First-principles data

*CH₃NC(CH₃)NCH₂ → *CH₃CNCH₃ + *CH₂N on the Al-terminated (101̄1) facet of Ni₂Al₃ by r²SCAN+rVV10//rev-vdW-DF2 (remark: the same calculation in rev-vdW-DF2 missed its lab check; a much lower path may exist) -> activation barrier from the adsorbed reactant 1.47 eV, energy of the transition state relative to the gas-phase reactant -2.87 eV
bond cleavage in SiH₃SiH* to yield SiH₃* and SiH* on the Si-terminated HfSi(210) slab (bulk cell with b < c < a) by RPBE//rev-vdW-DF2 (remark: an adsorbate has partly split) -> activation barrier from the adsorbed reactant 0.72 eV